Calculated properties

[r²SCAN] zinc blende GaN co-doped with 33.3% Ca and 16.7% Ta on the cation sites, stress-free, one quasi-random Ga24Ca16Ta8N48 cell (remark: not checked against measurements): energy difference from the wurtzite phase, E − E_wurtzite = 50.3 meV per formula unit
[PBEsol] w-AlN:B with B at 25% of cation sites, stress-free, one quasi-random Al36B12N48 cell (remark: not checked against measurements): lattice parameter a = 2.979 angstrom, c = 4.804 angstrom
[rev-vdW-DF2] CH₃C(CH₂)NCH on Si-terminated CoSi₂(111) (remark: this method missed its lab check): formation energy (gas-phase references: CH₄, NH₃, H₂) = 4.22 eV
[r2SCAN+rVV10] otherwise H-terminated Si(001)-2×1, band of the symmetric Si-H stretch of SiH2 bonded to Cl and Sn (one mode per cell) at the reacting site after the step SiH2Cl2(g) → SiH2Cl* + Cl* (at the two atoms of one dimer (bare Si and bare Sn)), 2.4 nm² cell (remark: the product may have lower forms): ν̃_harm = 2206 cm-1, anharmonic vibrational frequency in the Morse approximation = 2128 cm-1, harmonic frequency of the deuterated isotopologue (D replacing H) = 1578 cm-1
[r²SCAN] wurtzite Al0.67Sc0.33N with In on 2.08% of the cation sites, stress-free, one quasi-random Al31Sc16InN48 cell (remark: the same calculation in r2SCAN+rVV10 missed its lab check): ε∞ perpendicular to c = 4.99, extraordinary component of the high-frequency dielectric tensor, E ∥ c = 5.24
[ωB97M-V/SMD//B3LYP-D4 with no outer waters] aqueous [ZrCl2(OH)2(H2O)2], distorted octahedral, singlet: Zr partial atomic charge (IAO) = 1.51 e, mean IAO partial charge on the Cl ligands = -0.54 e, average net charge per OH⁻ ligand from IAO population analysis = -0.39 e, mean q_IAO per H₂O ligand = 0.18 e, IAO charge on the most positive H = 0.443 e
[ωB97X-D3(BJ)] homogeneous gas-phase protolytic reaction between SiH₃N(CH₃)₂ and HCl producing SiH₃Cl and HN(CH₃)₂: reaction entropy change ΔS at 298 K and a pressure of 1 bar = 8.3 J/(mol K), zero-point energy difference (products minus reactants) = 12.2 kJ/mol
[r²SCAN] ZnO:H (P63mc, [H] = 2.6×10²¹ cm⁻³, 6.25% of O sites), periodic array of neutral dopants, at the undoped r2SCAN lattice, site symmetry 3m, no spin-orbit coupling (remark: not checked against measurements; another form is close in energy, and other methods may prefer it): spectral weight of the unfolded band at the Fermi surface = 59 %, H character of the band at the Fermi surface = 2.1 %, projected weight of the undoped band on the atom to be replaced, at the Fermi surface = 3.7 %
[r2SCAN-D4//ωB97X-D3(BJ)] gas-phase dissociative ionization e⁻ + nPrCOOH → nPr⁺ (rearranged) + HOCO + 2 e⁻, parent molecule: butyric acid: thermochemical threshold Eth(0 K) = 10.95 eV
[ωB97M-V/SMD//B3LYP-D4] first transition state in the aqueous cleavage of the Si-Si bond of Si(OH)2-Si on an edge of a ten-atom cage cut from silicon and capped with H, as on a (100) face (a cluster model of silicon) by F⁻, 3 further explicit waters, etchant at 1 mol/L, associative path; at this point: Si-F forms: Wiberg bond order between the central Si and the leaving Si = 0.83, IAO charge on the central Si atom = 1.20 e, IAO charge q(Si) of the leaving atom = -0.06 e, forming-bond Si–F Wiberg index = 0.21
[ωB97M-V//ωB97X-D3(BJ)] gas-phase dissociative electron attachment e⁻ + Hf(SiH3)(OMe)3 → Hf(OMe)3⁻ + SiH3 (remark: not checked against measurements): thermochemical threshold Eth(0 K) = 2.63 eV
[r2SCAN on HSE06 geometries] α-Al₂O₃, point defect Nᵢ, charge +2, spin 1/2, about C1 symmetry, nucleus: O with 4 Al at 1.87 to 2.00 Å, 2.32 Å from the atom with the most spin (remark: a lower, rearranged state exists; in a test radical the isotropic part was over 25% off the all-electron value): isotropic ¹⁷O hyperfine constant A_iso = -15.8 MHz, anisotropic ¹⁷O hyperfine coupling constant b (A∥ = a + 2b) = -10.2 MHz
[RPBE ΔSCF on r2SCAN+rVV10 geometries] bare (110)-oriented molybdenum surface, Cl atom (bonded to 3 Mo of the surface; one of 3 alike) of reacted InCl3 (split into In (on Mo) and 3 × Cl (on Mo)), coverage 0.89 per nm² (remark: its lab check passed, but had no case like this; other products may be lower): Cl 2p3/2 core-electron binding energy (CEBE) from EF on a scale anchored to one measured line = 199.38 eV
[r²SCAN] InGaZnO₄ (amorphous), O atom (neighbours Zn at 1.95 Å (which has 4 O), Zn at 1.98 Å (3 O), In at 2.08 Å (5 O), Zn at 2.23 Å (5 O); 2.74 Å from the defect) at an O vacancy holding one H (charge -1; as H on metal; the missing O was bonded to 2 In, 1 Ga and 1 Zn; nearest metals In at 1.6 Å, In at 2.0 Å, Zn at 2.2 Å, Ga at 3.3 Å and Ga at 3.4 Å) (remark: such values missed their lab check; a learned potential made the glass; metals trap two of the electrons, and in HSE06 such forms are almost never as stable as charge +1): oxygen-17 quadrupolar coupling C_Q = 2.24 MHz, electric-field-gradient (EFG) asymmetry η = 0.65
[optB86b-vdW] 5-layer stack of MoS2 in AbA CaC AcA CaC AcA stacking, sites lettered from the bottom, anions in capitals (remark: not checked against measurements): valence-band maximum (VBM) vs. vacuum above the slab = -5.516 eV, CBM vs. vacuum (top surface) = -4.544 eV
[transition-state theory on rev-vdW-DF2//r2SCAN+rVV10] Cu (111), bare, reaction Ru(EtCp)2 → C14H17Ru* + H* (by C-H scission; Ru(EtCp)2 = bis(ethylcyclopentadienyl)ruthenium) at a full inhibitor layer of 1-hexyne (bound by BuCCH → C6H9* + ½ H2; 6.1 per nm²), 1.48 nm² cell, gas at 10 Pa (remark: not checked against measurements; a surface atom is drawn up, over an unknown barrier; from a constrained structure, not a true saddle; with estimated vibrations): Ea(from adsorbed state, 250 °C) in the Arrhenius rate law = 4.28 eV, decadic logarithm of the rate coefficient in s⁻¹ for reaction out of the adsorbed state at 250 °C = -27.3, base-10 logarithm of the reactive sticking coefficient, 250 °C = -43.2
[r2SCAN+rVV10] supported Bi_2 cluster on a graphene sheet, lowest form found, unreacted with the surface (remark: this method missed its lab check): cluster binding energy per atom vs. separated adatoms on the surface (positive = bound) = 1.12 eV, energy required to detach a single atom from the cluster onto the bare surface as an isolated adatom = 2.23 eV, average binding energy per atom of the supported cluster, free-atom reference (positive = bound) = 1.30 eV
[r2SCAN+rVV10] (101) surface of α-cristobalite SiO₂ with a single-silanol density of 4.9 nm⁻², C atom (in C2H8NSi; bonded to 3 H and N; one of 2 alike) of the adsorbed product of the step O-SiH(NMe2)2* → O-SiH2(NMe2)* + MeN=CH2 (earlier: SiH(NMe2)3 binds at O-H and loses NMe2 as HNMe2), coverage 0.61 per nm² (remark: the product may have lower forms): minimum bond distance r_min(C–H) = 1.09 angstrom, C-H bond length (max) = 1.10 angstrom, C–N bond length = 1.47 angstrom, z coordinate relative to the highest non-hydrogen atom of the slab without adsorbate = 1.7 angstrom
[HSE06] beta-N₄Si₃ in P6₃/m, V_N-C_Si pair, charge -2, spin 1/2, on the N site with 3 Si at a mean 1.74 Å, about C1 symmetry, nucleus: C with 2 N at 1.45 to 1.47 Å and 1 Si at 1.97 Å, part of the defect and with the most spin: smallest-magnitude principal value of the ¹³C hyperfine tensor = 126 MHz, ¹³C hyperfine tensor eigenvalue with the second-largest absolute value = 127 MHz, principal ¹³C hyperfine coupling constant of largest magnitude = 347 MHz, core contribution to A_iso(¹³C) = -84.3 MHz
[HSE06] monoclinic HfO₂ in P2₁/c, Oᵢ-Oᵢ pair, charge +1, spin 1/2, about C1 symmetry, nucleus: Hf with 8 O at 2.08 to 2.26 Å, 2.21 Å from the atom with the most spin (remark: the isotropic part lacks core polarization): smallest-magnitude principal value of the ¹⁷⁷Hf hyperfine tensor = -13.5 MHz, principal component of A(¹⁷⁷Hf) with the second-largest magnitude = -14.3 MHz, ¹⁷⁷Hf A-tensor eigenvalue of largest magnitude = -15.4 MHz
[RPBE//rev-vdW-DF2] decomposition of adsorbed CH₃CH₂CH to adsorbed CH₃CH₂C and adsorbed H on the silicon-terminated (101̄1) face of hexagonal MoSi₂ (remark: not checked against measurements): reaction energy relative to isolated adsorbed species, without coadsorbate interactions = 0.51 eV
[DD-PBE0 on r2SCAN+rVV10 geometries] rutile TiO₂ supercell (8 formula units) containing 1 oxygen vacancy and 2 Y substituting for Ti, lowest arrangement found, (110) film at 0% biaxial strain, space group Imm2 (remark: not checked against measurements; for one orientation of the dopants): calculated bandgap = 4.26 eV
[rev-vdW-DF2//r2SCAN+rVV10] W (110), bare, reaction MoCl5 → MoCl4* + Cl* at a full inhibitor layer of 3-hexyne (bound by hexyne → C6H9* + ½ H2; 3.4 per nm²), 1.48 nm² cell (remark: not checked against measurements; the inhibitors move aside, over an unknown barrier; the top may be a constrained point on the way into the layer): transition-state energy relative to the separated reactants = 0.53 eV, inhibitor-induced shift in transition-state energy (inhibited minus uninhibited surface, each at its best site) = 6.67 eV
[ωB97M-V//ωB97X-D3(BJ)] gaseous V(iPr)Cl2, name: dichloro(isopropyl)vanadium (remark: not checked against measurements): adiabatic ionisation potential (AIP) = 8.15 eV